{"formula": "As3RhRu2Ti3", "sg": "Amm2", "xc": "r2SCAN", "magnetic moment [μB per atom]": 0.00}
{"formula": "Gd3Pt4Se", "sg": "P4/mmm", "xc": "r2SCAN", "magnetic moment [μB per atom]": 0.89}
{"formula": "IrNb", "sg": "Pnma", "xc": "r2SCAN", "magnetic moment [μB per atom]": 0.00}
{"formula": "YVO4", "sg": "I41/amd", "xc": "r2SCAN+D3", "magnetic moment [μB per atom]": 0.00}
{"formula": "CdHg2Se3", "sg": "Imm2", "xc": "r2SCAN+rVV10", "magnetic moment [μB per atom]": 0.00}
{"formula": "indium antimonide-IV", "sg": "Cmcm", "xc": "r2SCAN+rVV10", "magnetic moment [μB per atom]": 0.00}
{"formula": "calcium sulfate (CaSO4)", "sg": "Fmm2", "xc": "r2SCAN", "magnetic moment [μB per atom]": 0.00}
{"formula": "HfZrO4", "sg": "P-4m2", "xc": "r2SCANh", "magnetic moment [μB per atom]": 0.00}
{"formula": "Mo3SbTe5", "sg": "P-3m1", "xc": "r2SCAN+D4", "magnetic moment [μB per atom]": 0.00}
{"formula": "CCa2F2O3", "sg": "Ama2", "xc": "PBE", "magnetic moment [μB per atom]": 0.00}
{"formula": "Ba(OH)2·H2O", "sg": "Pm", "xc": "r2SCAN+rVV10", "magnetic moment [μB per atom]": 0.00}
{"formula": "LiMgNi4Ge2", "sg": "P4/mmm", "xc": "r2SCAN", "magnetic moment [μB per atom]": 0.00}
{"formula": "AsBe2Ni2", "sg": "P-3m1", "xc": "PBE", "magnetic moment [μB per atom]": 0.00}
{"formula": "AlBe2O6V", "sg": "P-1", "xc": "r2SCAN+U", "magnetic moment [μB per atom]": 0.00}
{"formula": "Au3K2Sb2", "sg": "P3m1", "xc": "r2SCAN+rVV10", "magnetic moment [μB per atom]": 0.00}
{"formula": "Li3AlGeO5", "sg": "Pna21", "xc": "r2SCANh", "magnetic moment [μB per atom]": 0.00}
{"formula": "SrTe2Th", "sg": "P63/mmc", "xc": "HSEsol", "magnetic moment [μB per atom]": 0.00}
{"formula": "NiPd2Tl3Y3", "sg": "P-62m", "xc": "r2SCAN", "magnetic moment [μB per atom]": 0.00}
{"formula": "AgF6Ir", "sg": "P42/mcm", "xc": "PBE", "magnetic moment [μB per atom]": 0.25}
{"formula": "Cl10Cu3Mn2", "sg": "C2/m", "xc": "r2SCAN", "magnetic moment [μB per atom]": 0.47}
{"formula": "LiMnS3V", "sg": "R3c", "xc": "r2SCAN", "magnetic moment [μB per atom]": 0.00}
{"formula": "Pt3ThZr5", "sg": "Fmm2", "xc": "r2SCAN", "magnetic moment [μB per atom]": 0.00}
{"formula": "AgBa2O6Re", "sg": "C2/m", "xc": "r2SCAN", "magnetic moment [μB per atom]": 0.00}
{"formula": "ClOSc2", "sg": "P-3m1", "xc": "HSE06+D3", "magnetic moment [μB per atom]": 0.00}